ScAl$_3$S$_4$F$_4$ (P3m1) | r²SCAN+rVV10 | effective mass of electrons: 1.03 m_e